formula & case & theory & remark & result \\
\hline
aqueous equilibrium [Cu(H2O)4]⁺ + C10H12N2O8⁴⁻ ⇌ [Cu(C10H12N2O8)(H2O)]³⁻ + 3 H2O & ligand, in any protonation state: ethylenediaminetetraacetate & ωB97M-V/C-PCM//B3LYP-D4 with no outer waters & the same calculation in ωB97M-V/SMD missed its lab check & log10 K_assoc at T = 25 °C 28.8 \\
reaction of [Ni(H₂O)₆]²⁺ with C₂H₃N₃ in water to give [Ni(C₂H₃N₃)(H₂O)₅]²⁺ and H₂O & ligand, in any protonation state: 1,2,4-triazole & PBE0-D3(BJ)/SMD//B3LYP-D4 with no outer waters & the same calculation in ωB97M-V/SMD missed its lab check; the method's mean absolute error on like measurements is 8.8 log units & log10 K_assoc at T = 25 °C 2.3 \\
binding of HO₂⁻ to [Ni(HO₂)(H₂O)₅]⁺ in water to form [Ni(HO₂)₂(H₂O)₄] and H₂O & ligand, in any protonation state: peroxide & LC-ωPBE-D3(BJ)/SMD//B3LYP-D4 with no outer waters & the same calculation in ωB97M-V/SMD missed its lab check; the method's mean absolute error on like measurements is 8.8 log units & log10 K_assoc at T = 25 °C 7.3 \\
[Zn(H₂O)₆]²⁺ + C₄H₄O₄²⁻ = [Zn(C₄H₄O₄)(H₂O)₅] + H₂O (aqueous) & ligand, in any protonation state: succinate & ωB97M-V/SMD//B3LYP-D4 with 12 explicit outer waters & this method missed its lab check; the method's mean absolute error on like measurements is 1.8 log units & log10 K_assoc at T = 25 °C 5.9; standard Gibbs free energy of reaction at 25 °C -33.5 kJ mol⁻¹ \\
complexation equilibrium [ZrF₂(H₂O)₆]²⁺ + F⁻ ⇌ [ZrF₃(H₂O)₅]⁺ + H₂O in water & - & ωB97M-V/SMD//B3LYP-D4 with 12 explicit outer waters plus a DLPNO-CCSD(T) correction found without them & the same calculation in ωB97M-V/SMD missed its lab check; the method's mean absolute error on like measurements is 2.3 log units & log10 K_assoc at T = 25 °C 4.6 \\
the aqueous equilibrium [Ni(H2O)6]²⁺ + C2H6O7P2²⁻ ⇌ [Ni(C2H6O7P2)(H2O)4] + 2 H2O & ligand, in any protonation state: 1-hydroxyethane-1,1-diphosphonate & ωB97M-V/C-PCM//B3LYP-D4 with no outer waters & the same calculation in ωB97M-V/SMD missed its lab check & log10 K_assoc at T = 25 °C 24.0 \\
reaction [Co(H₂O)₆]²⁺ + C₄H₄NO₂⁻ ⇌ [Co(C₄H₄NO₂)(H₂O)₅]⁺ + H₂O in aqueous solution & ligand, in any protonation state: succinimidate & LC-ωPBE-D3(BJ)/SMD//B3LYP-D4 with no outer waters & the same calculation in ωB97M-V/SMD missed its lab check; the method's mean absolute error on like measurements is 8.8 log units & log10 K_assoc at T = 25 °C 10.8 \\
binding of HO₂⁻ to [Zn(HO₂)₂(H₂O)₃] in water to give [Zn(HO₂)₃(H₂O)₂]⁻ and H₂O & ligand, in any protonation state: peroxide & DLPNO-CCSD(T)/CBS//B3LYP-D4 plus ωB97M-V/SMD solvation with no outer waters & the same calculation in ωB97M-V/SMD missed its lab check; the method's mean absolute error on like measurements is 9.5 log units & log10 K_assoc at T = 25 °C 7.9 \\